evGW0@PBEsol gives GaNbO4 in I-4 (+2% uniaxial strain along [110], other dimensions held) a theoretical min. direct gap of 7.293 eV.